Calculated properties

According to LAK on r²SCAN geometries, an O atom (neighbours Zn at 1.99 Å (which has 4 O), In at 2.14 Å (4 O), In at 2.16 Å (4 O), In at 2.38 Å (6 O); 2.74 Å from the defect) at an O vacancy (charge +1; the missing O was bonded to 2 In and 2 Zn; nearest metals In at 2.2 Å, Zn at 2.4 Å, In at 2.5 Å, Zn at 2.6 Å and Ga at 3.7 Å) in low-density a-InGaZnO4 (ρ = 5.24 g/cm³) (remark: not checked against measurements; a learned potential made the glass; this form is never the stable one in HSE06) has an A_iso(¹⁷O) of -63.3 MHz, a principal value of A(¹⁷O) with the smallest magnitude of -54.9 MHz, a ¹⁷O hyperfine tensor eigenvalue of second-largest magnitude of -55.2 MHz and a principal value of A(¹⁷O) with the largest magnitude of -79.9 MHz.